Simulation summary

When B/Au(100) (single adatom) is calculated with RPBE (remark: not checked against measurements), the adsorption energy from the free atom (negative if bound) is -5.043 eV.
We ran DFT (PBEsol) on diffusion of the interstitial C along the coincidence interface of Al3Sc(111) with Si-terminated 3C-SiC(111) (4:13 surface unit cells, twist angle 13.9°, in-plane strain in SiC of 4.1% and 4.1%) (remark: the same calculation in r2SCAN missed its lab check; an idealized interface) and found that its migration barrier (along [10-1]) is 1.70 eV, its migration barrier (along [-12-1]) is 1.70 eV, its migration barrier in the easiest direction minus the bulk's is -0.21 eV and its migration barrier in the easiest direction minus the bulk's, plus the segregation energy is -0.69 eV.